Computed values

r²SCAN predicts that the manganese nickel telluride MnNi5Te (space group P4/mmm) has an interband ε2 (3 eV) of 12 and an interband ε2 (5 eV) of 7.1.
r2SCAN+rVV10 predicts that BiCrSe2 (space group R-3m) has an interband ε2 (3 eV) of 13 and an interband ε2 (5 eV) of 7.1.
r²SCAN predicts that LaYMo2Si2C (space group Cm) has an interband ε2 (3 eV) of 13 and an interband ε2 (5 eV) of 10.
r²SCAN predicts that MgNbRuRh intermetallic (space group F-43m) has an interband ε2 (0.5 eV) of 56, an interband ε2 (0.75 eV) of 52, an interband ε2 (1 eV) of 41, an interband ε2 (1.25 eV) of 34, an interband ε2 (1.5 eV) of 32 and an interband ε2 (2 eV) of 21.
r²SCAN predicts that Zr4NiIr intermetallic (space group I422) has an interband ε2 (0.5 eV) of 100, an interband ε2 (0.75 eV) of 73, an interband ε2 (1 eV) of 46, an interband ε2 (1.25 eV) of 38, an interband ε2 (1.5 eV) of 30 and an interband ε2 (2 eV) of 23.
r²SCAN gives YRh2In5 (space group Immm) an interband ε2 (3 eV) of 14 and an interband ε2 (5 eV) of 8.7.
r²SCAN gives La2Pt4AgZn3 (space group P-4m2) an interband ε2 (0.5 eV) of 69, an interband ε2 (0.75 eV) of 48, an interband ε2 (1 eV) of 42, an interband ε2 (1.25 eV) of 29, an interband ε2 (1.5 eV) of 23 and an interband ε2 (2 eV) of 15.
r2SCAN+rVV10 gives Ba3IrZn (space group P21/m) an interband ε2 (3 eV) of 9.0 and an interband ε2 (5 eV) of 3.1.
r²SCAN gives V2CuSb3 (space group P-4m2) an interband ε2 (0.5 eV) of 22, an interband ε2 (0.75 eV) of 20, an interband ε2 (1 eV) of 20, an interband ε2 (1.25 eV) of 21, an interband ε2 (1.5 eV) of 19 and an interband ε2 (2 eV) of 21.
r²SCAN predicts that LiLa2Al3 intermetallic (space group R-3m) has an interband ε2 (0.5 eV) of 38, an interband ε2 (0.75 eV) of 40, an interband ε2 (1 eV) of 43, an interband ε2 (1.25 eV) of 42, an interband ε2 (1.5 eV) of 30 and an interband ε2 (2 eV) of 29.
r²SCAN gives CuAl intermetallic (space group Pmmn) an interband ε2 (0.5 eV) of 32, an interband ε2 (0.75 eV) of 33, an interband ε2 (1 eV) of 51, an interband ε2 (1.25 eV) of 55, an interband ε2 (1.5 eV) of 53 and an interband ε2 (2 eV) of 33.
r²SCAN predicts that the calcium palladium aluminum oxide Ca2PdAlO6 (space group P21/c) has an interband ε2 (0.5 eV) of 4.5, an interband ε2 (0.75 eV) of 2.9, an interband ε2 (1 eV) of 1.7, an interband ε2 (1.25 eV) of 1.0, an interband ε2 (1.5 eV) of 0.67 and an interband ε2 (2 eV) of 0.55.
r²SCAN gives the platinum tin boride Pt6Sn2B (space group C2/m) an interband ε2 (0.5 eV) of 75, an interband ε2 (0.75 eV) of 42, an interband ε2 (1 eV) of 29, an interband ε2 (1.25 eV) of 27, an interband ε2 (1.5 eV) of 24 and an interband ε2 (2 eV) of 23.
r²SCAN gives Y2Pd4Ga3 intermetallic (space group Cmce) an interband ε2 (0.5 eV) of 79, an interband ε2 (0.75 eV) of 52, an interband ε2 (1 eV) of 36, an interband ε2 (1.25 eV) of 26, an interband ε2 (1.5 eV) of 23 and an interband ε2 (2 eV) of 15.
r²SCAN gives Ba2Au3Sn4Ge (space group P-4m2) an interband ε2 (0.5 eV) of 88, an interband ε2 (0.75 eV) of 49, an interband ε2 (1 eV) of 27, an interband ε2 (1.25 eV) of 22, an interband ε2 (1.5 eV) of 17 and an interband ε2 (2 eV) of 18.
r²SCAN gives ScHfCoCu (space group F-43m) an interband ε2 (0.5 eV) of 49, an interband ε2 (0.75 eV) of 37, an interband ε2 (1 eV) of 22, an interband ε2 (1.25 eV) of 14, an interband ε2 (1.5 eV) of 11 and an interband ε2 (2 eV) of 18.